First-principles data

europium thiosilicate (Eu2SiS4) in No. 4 | GGA-PBE | magnetic moment 2.00 Bohr magnetons per atom